Calculated properties

Formula; Space group; Theory; E_form [eV atom⁻¹]
Sc₂PdAl; Fm3̄m; DFT-r2SCAN; -0.65
V₂B; I4/m; DFT-r2SCAN; -0.61
HfZrO4; P21/c; r²SCAN+rVV10; -3.77
Pb7Ti3O20; Cmmm; DFT-r2SCAN; -1.62
Zr2NiAl3; R-3m; DFT-PBEsol; -0.59
Ag3SiS4; Pmn21; DFT-r2SCAN; -0.36
In₂Te₂S; R3m; r²SCAN+rVV10; -0.49
Rb₃NbO₄; Pnma; DFT-HSE06; -2.21